DFT results

Within r2SCAN+U, La2MgWO6 (space group #2) (remark: has imaginary modes) is found to have a wavenumber of the most imaginary phonon mode of -69 cm⁻¹ and an ω_max of 725 cm⁻¹. MoN (space group #62) was studied in r2SCAN (remark: has imaginary modes), where its wavenumber of the most imaginary phonon mode equals -111 cm⁻¹ and its ω_max equals 648 cm⁻¹. LaNiSb2 (space group #129) was studied in r2SCAN (remark: has imaginary modes), where its wavenumber of the most imaginary phonon mode equals -49 cm⁻¹ and its ω_max equals 203 cm⁻¹. Within r2SCAN, ZnGaF5 (space group #71) (remark: has imaginary modes) is found to have a wavenumber of the most imaginary phonon mode of -105 cm⁻¹, an ω_max of 731 cm⁻¹ and a zone-center wavenumber νLO of the highest longitudinal mode of 731 cm⁻¹. Within r2SCAN+rVV10, In4Se5S (space group #12) (remark: has imaginary modes) is found to have a wavenumber of the most imaginary phonon mode of -46 cm⁻¹. Within r2SCAN, SrBi2PtO6 (space group R3) (remark: has imaginary modes) is found to have a wavenumber of the most imaginary phonon mode of -33 cm⁻¹, an ω_max of 648 cm⁻¹ and a zone-center wavenumber νLO of the highest longitudinal mode of 646 cm⁻¹. double perovskite Cs2KScCl6 was studied in r2SCAN+rVV10 (remark: has imaginary modes), where its wavenumber of the most imaginary phonon mode equals -24 cm⁻¹, its ω_max equals 357 cm⁻¹ and its zone-center wavenumber νLO of the highest longitudinal mode equals 357 cm⁻¹. BiCu3O2(SeO3)2Cl francisite was studied in r2SCAN+rVV10 (remark: has imaginary modes), where its wavenumber of the most imaginary phonon mode equals -25 cm⁻¹ and its ω_max equals 835 cm⁻¹. Within r2SCAN, SiO2 (space group #63) (remark: has imaginary modes) is found to have a wavenumber of the most imaginary phonon mode of -78 cm⁻¹, an ω_max of 1287 cm⁻¹ and a zone-center wavenumber νLO of the highest longitudinal mode of 1285 cm⁻¹. Within r2SCAN, CaLa2Cu2O6 (space group #139) (remark: has imaginary modes) is found to have a wavenumber of the most imaginary phonon mode of -70 cm⁻¹, an ω_max of 691 cm⁻¹ and a zone-center wavenumber νLO of the highest longitudinal mode of 691 cm⁻¹. K3As (space group P63/mmc) was studied in r2SCAN+rVV10 (remark: has imaginary modes), where its wavenumber of the most imaginary phonon mode equals -20 cm⁻¹, its ω_max equals 159 cm⁻¹ and its zone-center wavenumber νLO of the highest longitudinal mode equals 159 cm⁻¹. Within r2SCAN, BaTa2O3(PO4)2 (space group #166) (remark: has imaginary modes) is found to have a wavenumber of the most imaginary phonon mode of -105 cm⁻¹, an ω_max of 1201 cm⁻¹ and a zone-center wavenumber νLO of the highest longitudinal mode of 1201 cm⁻¹. AgC2N3 (space group #62) was studied in r2SCAN+rVV10 (remark: has imaginary modes), where its wavenumber of the most imaginary phonon mode equals -66 cm⁻¹, its ω_max equals 2350 cm⁻¹ and its zone-center wavenumber νLO of the highest longitudinal mode equals 2350 cm⁻¹. Within r2SCAN, SrZr2F11 (space group #72) (remark: has imaginary modes) is found to have a wavenumber of the most imaginary phonon mode of -67 cm⁻¹. MnGeOTe (space group #11) was studied in r2SCAN (remark: has imaginary modes), where its wavenumber of the most imaginary phonon mode equals -185 cm⁻¹, its ω_max equals 565 cm⁻¹ and its zone-center wavenumber νLO of the highest longitudinal mode equals 565 cm⁻¹. Cu3ZnF7 (space group #160) was studied in r2SCAN (remark: has imaginary modes), where its wavenumber of the most imaginary phonon mode equals -72 cm⁻¹. Sr2TiMoO6 (space group #12) was studied in r2SCAN+U (remark: has imaginary modes), where its wavenumber of the most imaginary phonon mode equals -45 cm⁻¹ and its ω_max equals 814 cm⁻¹. Within r2SCAN+U, Cu2MnF8 (space group #121) (remark: has imaginary modes) is found to have a wavenumber of the most imaginary phonon mode of -83 cm⁻¹. Within r2SCAN, KScF4 (space group C2/m) (remark: has imaginary modes) is found to have a wavenumber of the most imaginary phonon mode of -49 cm⁻¹, an ω_max of 635 cm⁻¹ and a zone-center wavenumber νLO of the highest longitudinal mode of 635 cm⁻¹. K2PO2N (space group #63) was studied in r2SCAN (remark: has imaginary modes), where its wavenumber of the most imaginary phonon mode equals -91 cm⁻¹, its ω_max equals 1314 cm⁻¹ and its zone-center wavenumber νLO of the highest longitudinal mode equals 1314 cm⁻¹. Zn2InO2(PO4) (space group #15) was studied in r2SCAN (remark: has imaginary modes), where its wavenumber of the most imaginary phonon mode equals -115 cm⁻¹, its ω_max equals 1141 cm⁻¹ and its zone-center wavenumber νLO of the highest longitudinal mode equals 1141 cm⁻¹. hexagonal Na3Sb (space group #194) was studied in r2SCAN+rVV10 (remark: has imaginary modes), where its wavenumber of the most imaginary phonon mode equals -17 cm⁻¹, its ω_max equals 220 cm⁻¹ and its zone-center wavenumber νLO of the highest longitudinal mode equals 209 cm⁻¹. BaSrGeS4 (space group #11) was studied in r2SCAN+rVV10 (remark: has imaginary modes), where its wavenumber of the most imaginary phonon mode equals -29 cm⁻¹, its ω_max equals 439 cm⁻¹ and its zone-center wavenumber νLO of the highest longitudinal mode equals 439 cm⁻¹. Sr3(AsO4)2 (space group #166) was studied in r2SCAN (remark: has imaginary modes), where its wavenumber of the most imaginary phonon mode equals -40 cm⁻¹, its ω_max equals 934 cm⁻¹ and its zone-center wavenumber νLO of the highest longitudinal mode equals 934 cm⁻¹.